Task: estimate the HISS result for the Vac_Ta (q = 0) defect in LiBa4Ta3O12 (space group Im-3m, no. 229) (40 atoms per supercell).
Answer: calculated gap between the highest occupied and lowest unoccupied levels 0.036 eV, M_tot per cell 5 μ_B and highest spin moment of any atom 0.899 μ_B

Task: estimate the SOGGA result for Hg2B23P10As10Sb5 (space group P1, no. 1) (two solute atoms near each other).
Answer: calculated gap between the highest occupied and lowest unoccupied levels 0.000 eV

Task: estimate the r2SCAN+D3(BJ) result for the Pd_Mg defect in MgO (1 in every 27 substituted).
Answer: calculated gap between the highest occupied and lowest unoccupied levels 1.792 eV

Task: estimate the TM result for a neutral W vacancy (site 3 of 3) in W2Se3Te (space group P-6m2) (36-atom cell) (remark: doubtful: the moment doesn't fit the electron count, so bands are partly filled on this k-mesh).
Answer: calculated gap between the highest occupied and lowest unoccupied levels 0.000 eV

Task: estimate the MS-B86bl result for the Vac_P (q = 0) defect (site 1 of 2) in Ga3NPAs (space group P3m1, no. 156) (48 atoms per supercell).
Answer: calculated gap between the highest occupied and lowest unoccupied levels 0.000 eV

Task: estimate the HSE06 hybrid DFT result for the Ga_Se (q = 0) defect (site 4 of 7) in a sheet of ordered In0.75Ga0.25Te0.125Se0.875 (32 atoms per supercell).
Answer: calculated gap between the highest occupied and lowest unoccupied levels 0.000 eV

Q: What does DD-PBE0 give for the As_O defect (2-fold site) in α-V2O5 (1 in every 20 substituted)?
A: The calculated gap between the highest occupied and lowest unoccupied levels is 0.927 eV, the M_tot per cell is 5 μ_B and the highest spin moment of any atom is 1.018 μ_B.

Task: estimate the DFT-LDA result for the B_Si defect (next to 2 Ge and 2 Si) in ordered Si0.5Ge0.25Sn0.25 (space group Pmm2, no. 25) (doped with 25% boron and biaxially strained by +1.5% in the (001) plane (tetragonal {001})).
Answer: calculated gap between the highest occupied and lowest unoccupied levels 0.000 eV

Task: estimate the DFT (PBEsol) result for YSc4AlN6 (space group C2/m, no. 12).
Answer: calculated gap between the highest occupied and lowest unoccupied levels 0.136 eV

Q: What does HSE06 hybrid DFT give for the Ti_Al defect in delafossite CuAlO2 (space group R-3m, no. 166) (1 in every 16 substituted)?
A: The calculated gap between the highest occupied and lowest unoccupied levels is 2.304 eV, the M_tot per cell is 1 μ_B and the highest spin moment of any atom is 0.757 μ_B.

Q: What does TM give for the Ti_V (q = 0) defect in TiVO3 (space group R32, no. 155) (40 atoms per supercell)?
A: The calculated gap between the highest occupied and lowest unoccupied levels is 0.000 eV.

Q: What does HSE06 hybrid DFT give for the O_F defect in KFeFCl2 (space group P4/mmm, no. 123) (1 in every 6 substituted)?
A: The calculated gap between the highest occupied and lowest unoccupied levels is 1.361 eV, the M_tot per cell is 1 μ_B and the highest spin moment of any atom is 3.786 μ_B.

Q: What does HISS give for stannite-type Cu2CdSnS4?
A: The calculated gap between the highest occupied and lowest unoccupied levels is 1.813 eV.

Q: What does r2SCAN meta-GGA give for the Tc_Re defect in Cs3ReO4 (space group Imm2, no. 44) (1 in every 4 substituted)?
A: The calculated gap between the highest occupied and lowest unoccupied levels is 1.133 eV.

Task: estimate the MS0 result for the Ge_As defect (site 1 of 2) in Ga4As3Bi (space group Amm2, no. 38) (16.7% Ge-doped).
Answer: calculated gap between the highest occupied and lowest unoccupied levels 0.000 eV

Task: estimate the DFT-LDA result for Hg substituting for Al in Y3AlC (space group Pm-3m) (1 in 8).
Answer: calculated gap between the highest occupied and lowest unoccupied levels 0.000 eV